Simulation summary

Q: What does r2SCAN give for Sr3LaScAs4 (P21/m)?
A: The density is 4.56 g/cm³ and the cohesive energy is 4.26 eV/atom.

Task: estimate the r²SCAN+rVV10 result for MgZnBeS3 (P21).
Answer: density 2.92 g/cm³, energy above competing phases 42 meV/atom and cohesive energy 4.03 eV/atom

Task: estimate the r2SCAN result for Sc2MoN4 (Pmma).
Answer: density 4.55 g/cm³ and cohesive energy 6.03 eV/atom

Task: estimate the rev-vdW-DF2 result for PdGeS3 (C2/m).
Answer: density 4.24 g/cm³ and energy above competing phases -5 meV/atom
Experiment gives PdGeS3 (monoclinic) a density of 4.298 g/cm³ (X-ray density).

Q: What does r2SCAN give for Ho2 In3 (P4/m, #83)?
A: The density is 8.80 g/cm³, the energy above competing phases is 38 meV/atom and the states at Fermi level is 0.54 per eV per atom.

Q: What does r2SCAN give for Co8 Ge1 S8 (Fm-3m, #225)?
A: The density is 5.01 g/cm³, the energy above competing phases is 160 meV/atom, the cohesive energy is 4.17 eV/atom and the states at Fermi level is 0.89 per eV per atom.

Task: estimate the r2SCAN result for MnP-type palladium monogermanide (spin-unpolarized).
Answer: density 9.21 g/cm³, cohesive energy 4.41 eV/atom and states at Fermi level 0.254 per eV per atom

Q: What does r²SCAN+U+rVV10 give for C1 O3 Ti1 (P21, #4)?
A: The density is 3.13 g/cm³, the energy above competing phases is 45 meV/atom and the states at Fermi level is 0.02 per eV per atom.